W on Ga's site with added H near the interface of amorphous HfO2 on amorphous InGa3Zn2O8, 4.0 Å into the amorphous InGa3Zn2O8 from interface 1
functional: r2SCAN
remark: one site in one model; shallow levels aren't counted; includes a wider rearrangement of the stack
only stable charge state within the gap of amorphous InGa$_3$Zn$_2$O$_8$: 4 e

the gas-phase dissociative ionization e⁻ + TiHF → TiF⁺ + H + 2 e⁻
functional: PBE0-D3(BJ)//ωB97X-D3(BJ)
remark: not checked against measurements
minimum energy thermochemically required for the reaction at 0 K: 9.67 eV

[Ga(C$_3$H$_2$O$_4$)(OH)(H$_2$O)$_3$] (solvent: water), octahedral, singlet, ligand bound by 2 carboxyl O; ligand, in any protonation state: malonate
functional: B3LYP-D4/C-PCM with 12 explicit outer waters
mean length of the Ga–O bonds to the ligand's carboxyl donors: 1.982 angstrom
average gallium–hydroxide bond distance: 1.910 angstrom
⟨r(Ga–OH2)⟩: 2.041 angstrom
number of H-bonds donated to outer-shell waters: 6
number of hydrogen bonds accepted from outer-sphere water molecules: 5

Cl on O's site in amorphous In-Ga oxide (In:Ga = 1:2), at an O site originally bonded to Ga at 1.84 Å, Ga at 1.88 Å, In at 2.17 Å
functional: HSE06
remark: a learned potential made the glass; not checked against measurements; one site in one model
V_O filling energy per ½Cl$_2$ (charge 0 vacant, +1 occupied, ε$_F$ at the CBM, negative if energy is released): -1.94 eV
V_O filling energy per ½Cl$_2$ (charge +2 vacant, +1 occupied, ε$_F$ at the CBM, negative if energy is released): -0.59 eV